Task: estimate the DFT-LDA result for wurtzite ZnO with Mg on 16.7% of the cation sites ((0001) film at 0% biaxial strain, one quasi-random Zn40Mg8O48 cell) (remark: the same calculation in HSE06 missed its lab check).
Answer: theoretical E_gap (counting any defect levels) 1.20 eV

Q: What does RPBE//rev-vdW-DF2 give for SiCl3F* → SiCl2F* + Cl* on the Si-terminated tetragonal WSi2(112) surface (remark: DFT didn't follow the whole path; the saddle is mainly another motion than the bond's breaking; the reactant is unbound in this method, so this means little)?
A: The ETS − EIS, with the adsorbed reactant as initial state is 0.64 eV.